At the EAM (force field) level, TiCo7 [P-6m2, hexagonal] shows a Hill shear modulus of 57.82 GPa, an isotropic Young's modulus in the Voigt–Reuss–Hill (VRH) scheme of 155.9 GPa, a C11 of 240.7 GPa, a C12 of 146.5 GPa, a C13 of 114.6 GPa and a C33 of 311.1 GPa.

At the AM05 level, RbLiRhF6 [P312, trigonal] shows a Hill shear modulus of 8.90 GPa, an isotropic Young's modulus in the Voigt–Reuss–Hill (VRH) scheme of 23.54 GPa, a C11 of 38.22 GPa, a C12 of 16.70 GPa, a C13 of 13.81 GPa and a C33 of 35.03 GPa.

According to MACE-MPA-0 (machine-learned potential), Pt3CuAl2 [P3m1, trigonal] has a Hill shear modulus of 50.30 GPa, an isotropic Young's modulus in the Voigt–Reuss–Hill (VRH) scheme of 137.0 GPa, a C11 of 212.8 GPa, a C12 of 130.0 GPa, a C13 of 125.2 GPa and a C33 of 315.9 GPa.

At the PET-OMat-S (machine-learned potential) level, PtNiCuAl [Pmmm, orthorhombic] shows a Hill shear modulus of 79.61 GPa, an isotropic Young's modulus in the Voigt–Reuss–Hill (VRH) scheme of 208.0 GPa, a polycrystalline Poisson's ratio ν (Hill average) of 0.307, an isotropic aggregate V_P of 5.074 km/s, an isotropic aggregate V_S of 2.680 km/s and a Debye temperature Θ_D from the average sound velocity of 380.4 K.

According to SevenNet-l3i5 (machine-learned potential), Au2SnSb [P4/mmm, tetragonal] has a Hill shear modulus of 12.12 GPa, an isotropic Young's modulus in the Voigt–Reuss–Hill (VRH) scheme of 34.49 GPa, a C11 of 89.99 GPa, a C12 of 76.05 GPa, a C13 of 57.71 GPa and a C33 of 110.0 GPa.

At the SevenNet-0 (machine-learned potential) level, CuCNSe [P6_3mc, hexagonal] shows a Hill shear modulus of 8.13 GPa, an isotropic Young's modulus in the Voigt–Reuss–Hill (VRH) scheme of 22.51 GPa, a C11 of 31.50 GPa, a C12 of 21.64 GPa, a C13 of 29.82 GPa and a C33 of 118.0 GPa.

According to PBEsol+D3(BJ), InOBr (indium oxybromide) [Pmmn, orthorhombic] has a Hill shear modulus of 25.46 GPa, an isotropic Young's modulus in the Voigt–Reuss–Hill (VRH) scheme of 65.05 GPa and a polycrystalline Poisson's ratio ν (Hill average) of 0.278.

According to PET-OMat-S (machine-learned potential), K4NiP2 [R-3m] (remark: not the ground state) has a Hill shear modulus of 8.18 GPa, an isotropic Young's modulus in the Voigt–Reuss–Hill (VRH) scheme of 21.30 GPa, a C11 of 31.85 GPa, a C12 of 13.59 GPa, a C13 of 8.10 GPa and a C33 of 38.58 GPa.

At the PET-OMat-S (machine-learned potential) level, WPt4Ni3 [I4/mmm, tetragonal] shows a Hill shear modulus of 89.20 GPa, an isotropic Young's modulus in the Voigt–Reuss–Hill (VRH) scheme of 236.9 GPa, a C11 of 314.9 GPa, a C12 of 191.0 GPa, a C13 of 188.5 GPa and a C33 of 300.8 GPa.

At the PET-MAD-S 1.6 (machine-learned potential) level, MgCd2Te3 [Cm, monoclinic] (using the MgZn2Te3 cell parameters) shows a Hill shear modulus of 9.10 GPa, an isotropic Young's modulus in the Voigt–Reuss–Hill (VRH) scheme of 26.14 GPa, a polycrystalline Poisson's ratio ν (Hill average) of 0.436, an isotropic aggregate V_P of 3.732 km/s, an isotropic aggregate V_S of 1.252 km/s and a Debye temperature Θ_D from the average sound velocity of 136.3 K.

At the PET-OMat-S (machine-learned potential) level, Ca2Mg3Cu2 [C2/m, monoclinic] shows a Hill shear modulus of 18.24 GPa, an isotropic Young's modulus in the Voigt–Reuss–Hill (VRH) scheme of 47.23 GPa, a polycrystalline Poisson's ratio ν (Hill average) of 0.294, an isotropic aggregate V_P of 4.649 km/s, an isotropic aggregate V_S of 2.510 km/s and a Debye temperature Θ_D from the average sound velocity of 293.5 K.

According to PET-OMat-S (machine-learned potential), Ni3GaVSe8 [R3m, rhombohedral] has a Hill shear modulus of 23.49 GPa, an isotropic Young's modulus in the Voigt–Reuss–Hill (VRH) scheme of 61.11 GPa, a C11 of 99.62 GPa, a C12 of 37.95 GPa, a C13 of 26.64 GPa and a C33 of 82.36 GPa.

According to PET-OMat-S (machine-learned potential), SrAu4Bi4 [I4/m, tetragonal] has a Hill shear modulus of 6.05 GPa, an isotropic Young's modulus in the Voigt–Reuss–Hill (VRH) scheme of 17.18 GPa, a C11 of 41.36 GPa, a C12 of 27.53 GPa, a C13 of 32.37 GPa and a C33 of 73.16 GPa.

According to r2SCAN, CsAgO [I4/mmm] has a Hill shear modulus of 9.23 GPa, an isotropic Young's modulus in the Voigt–Reuss–Hill (VRH) scheme of 24.64 GPa, a C11 of 40.83 GPa, a C12 of 17.50 GPa and a C13 of 15.00 GPa.

At the PET-OMat-S (machine-learned potential) level, Ni2AuCuSn4 [P312] shows a Hill shear modulus of 34.17 GPa, an isotropic Young's modulus in the Voigt–Reuss–Hill (VRH) scheme of 91.44 GPa, a highest phonon frequency at q = 0 for the cell used in the calculation of 247.3 cm^-1, a relative energy vs. P-3m1 ordering of 7.102 meV per atom, a polycrystalline Poisson's ratio ν (Hill average) of 0.338 and an isotropic aggregate V_P of 3.895 km/s.

According to MACE-MPA-0 (machine-learned potential), MnCo2Pt9 [P4/mmm] has a Hill shear modulus of 90.46 GPa, an isotropic Young's modulus in the Voigt–Reuss–Hill (VRH) scheme of 241.3 GPa, a C11 of 329.5 GPa, a C12 of 200.8 GPa, a C13 of 197.9 GPa and a C33 of 325.4 GPa.

At the PET-MAD-S 1.6+D3(BJ) (machine-learned potential) level, NaLi2AgI4 [Ama2] shows a Hill shear modulus of 2.61 GPa, an isotropic Young's modulus in the Voigt–Reuss–Hill (VRH) scheme of 7.47 GPa, a highest phonon frequency at q = 0 for the cell used in the calculation of 315.4 cm^-1, a relative energy vs. I-42m ordering of -0.232 meV per atom, a polycrystalline Poisson's ratio ν (Hill average) of 0.429 and an isotropic aggregate V_P of 2.322 km/s.

According to EAM (force field), CuNiAl [P3m1, trigonal] has a Hill shear modulus of 29.44 GPa, an isotropic Young's modulus in the Voigt–Reuss–Hill (VRH) scheme of 77.87 GPa, a C11 of 109.6 GPa, a C12 of 48.88 GPa, a C13 of 47.17 GPa and a C33 of 160.1 GPa.

At the rigid-ion Morse (force field) level, TiSn2O6 [P-31m] shows a Hill shear modulus of 111.5 GPa, an isotropic Young's modulus in the Voigt–Reuss–Hill (VRH) scheme of 283.4 GPa, a C11 of 381.8 GPa, a C12 of 132.6 GPa, a C13 of 135.6 GPa and a C33 of 293.3 GPa.

At the MACE-MPA-0+D3(BJ) (machine-learned potential) level, HfMnIrGe [F-43m, cubic] (using the TiMnIrGe cell parameters) shows a Hill shear modulus of 108.2 GPa, an isotropic Young's modulus in the Voigt–Reuss–Hill (VRH) scheme of 288.1 GPa, a C11 of 371.9 GPa, a C12 of 241.5 GPa, a C44 of 151.9 GPa and a polycrystalline Poisson's ratio ν (Hill average) of 0.332.

At the SevenNet-l3i5 (machine-learned potential) level, Nb3CrN3 [Immm] shows a Hill shear modulus of 101.0 GPa, an isotropic Young's modulus in the Voigt–Reuss–Hill (VRH) scheme of 267.6 GPa, a polycrystalline Poisson's ratio ν (Hill average) of 0.324, an isotropic aggregate V_P of 7.081 km/s, an isotropic aggregate V_S of 3.611 km/s and a Debye temperature Θ_D from the average sound velocity of 535.0 K.

At the HSE06 level, CuMn2NbO6 [R3, rhombohedral] shows a Hill shear modulus of 45.14 GPa, an isotropic Young's modulus in the Voigt–Reuss–Hill (VRH) scheme of 120.8 GPa, a maximum site-projected spin moment of 4.383 Bohr magnetons, a polycrystalline Poisson's ratio ν (Hill average) of 0.339, an isotropic aggregate V_P of 5.828 km/s and an isotropic aggregate V_S of 2.880 km/s.

At the MACE-MPA-0 (machine-learned potential) level, MgLa2CoCd [P4/mmm, tetragonal] shows a Hill shear modulus of 17.11 GPa, an isotropic Young's modulus in the Voigt–Reuss–Hill (VRH) scheme of 44.73 GPa, a C11 of 60.71 GPa, a C12 of 27.18 GPa, a C13 of 23.78 GPa and a C33 of 78.71 GPa.

According to MACE-MPA-0+D3(BJ) (machine-learned potential), ordered PbZr0.5Ti0.5O3 [Fm-3m, cubic] has a Hill shear modulus of 20.17 GPa, an isotropic Young's modulus in the Voigt–Reuss–Hill (VRH) scheme of 58.25 GPa, a C11 of 297.7 GPa, a C12 of 109.4 GPa, a C44 of 1.19 GPa and a polycrystalline Poisson's ratio ν (Hill average) of 0.444. Experimentally, PbZr0.5Ti0.5O3 (alloy) has a shear modulus of 30 GPa (ceramic, sample possibly porous).